DFT results

| formula | space group | case | functional | remark | overall energy of reaction per atom etched [eV] |
|---|---|---|---|---|---|
| SrF2 in its bulk form | Fm-3m | etch reaction SrF2(s) + C2H6(g) → SrF(C2H5)(g) + HF(g) | ωB97M-V//r2SCAN+rVV10 | only r2SCAN+rVV10 has a lab check's verdict | 7.51 |